Calculated properties

chd* → cyclo[CH2CHCHCHCHCH]* + H* on Rh(111) with 7.9 CO nm⁻² preadsorbed, 1.01 nm² cell, chd: 1,3-cyclohexadiene; harmonic transition-state theory on rev-vdW-DF2 (remark: this method missed its lab check on clean surfaces' barriers); log10 k_fwd (s⁻¹) at 200 °C: 10.7; log10 k_fwd (s⁻¹) at 300 °C: 11.0; log10 k_fwd (s⁻¹) at 400 °C: 11.3; log10 of the site-normalized backward rate constant in s⁻¹ at unit coverages, 300 °C: 7.9
NbCl5* dissociation to NbCl4* + Cl* over Si-precovered, Si-terminated NbSi2(10-12) (13.7 adatoms/nm²), surface cell area 1.53 nm²; harmonic transition-state theory on rev-vdW-DF2 (remark: this method missed its lab check on clean surfaces' barriers; a ligand has nearly left the adsorbed molecule; the layer has a lower arrangement that the search missed; the surface itself rearranges; may be too fast, as any rise to the separated fragments isn't counted); log10 k_fwd (s⁻¹) at 200 °C: 11.3; log10 k_fwd (s⁻¹) at 300 °C: 11.5; log10 k_fwd (s⁻¹) at 400 °C: 11.7